Simulation summary

GaAlO3 (Cm), under +3.6% shear between [001] and [010] / GGA-PBE / conduction-band effective mass: 0.31 m_e
GeSi2O6 (C2), +0.5% (001) biaxial strain / GGA-PBE / unit-cell edge length a: 8.851 Å / length of lattice vector b: 5.030 Å / lattice constant c: 5.565 Å / D_calc: 3.013 g cm⁻³ / mean nearest-neighbor separation: 1.645 Å / min. Ge–1NN distance: 1.752 Å
ordered Mg0.25Zn0.75O (Pmm2), uniaxially strained by -1.6% along [100] / PBE+U / conduction-band effective mass: 0.26 m_e
w-BAs, +1.2% (0001) biaxial strain / GFN1-xTB (tight binding) / ΔE vs. the undeformed cell: 4.715 meV per atom / mean biaxial stress (tension positive): 4.689 GPa
Pt2Mo-type VNi2 (Immm), +1% uniaxial strain along [100] / GGA-PBEsol / lowest q = 0 optical phonon frequency ν_opt (minus sign if imaginary): 192.6 cm-1
Na2Nb4O11 (C2/m) / GGA-PBEsol / formation energy: -2.59 eV/atom
Ba2SrTi3O9 (P3m1) / MACE-MPA-0 (machine-learned potential) / average volume per atom: 13.1 Å3/atom
Y2CdSe4 (P3m1) / B3LYP / computed E_gap: 1.48 eV